Germanium incorporated on the boron sublattice (Ge_B) in Al1 B1 Sb2 in R3m, no. 160 (1 out of 7) was studied in GGA-PBE, where its density of states within about 0.4 eV of the Fermi energy equals 0.132 states/eV per atom.

Within r²SCAN, Ge in Ia-3 is found to have a density of states within about 0.4 eV of the Fermi energy of 0.148 states/eV per atom.

Within LDA, a neutral Si vacancy (next to 1 Si and 3 Sn) in SnSi3 in R-3m (32-atom cell) is found to have a density of states within about 0.4 eV of the Fermi energy of 0.183 states/eV per atom.

Within GGA-PBEsol, the (0001) facet of C2 Zr3 in R-3c, no. 167 (5.4 Å thick) is found to have a density of states within about 0.4 eV of the Fermi energy of 0.969 states/eV per atom.

Y substituting for Th in ThSbTe in P4/nmm (1 in 8) was studied in r2SCAN+D3(BJ)-ATM, where its density of states within about 0.4 eV of the Fermi energy equals 0.380 states/eV per atom.

Within r²SCAN, the neutral carbon vacancy (V_C) (site 2 of 3) in C5 Hf3 Nb2 in C2/m, no. 12 (30-atom simulation cell) is found to have a density of states within about 0.4 eV of the Fermi energy of 0.277 states/eV per atom.

Within vdW-DF-C09, the neutral titanium vacancy (V_Ti) (site 2 of 2) in ordered Zr0.25Ti0.75Si2 in Amm2, no. 38 (36-atom simulation cell) is found to have a density of states within about 0.4 eV of the Fermi energy of 0.272 states/eV per atom.

Within GGA-PBE, C2 Si1 Ta1 in P63mc, no. 186 is found to have a density of states within about 0.4 eV of the Fermi energy of 0.357 states/eV per atom.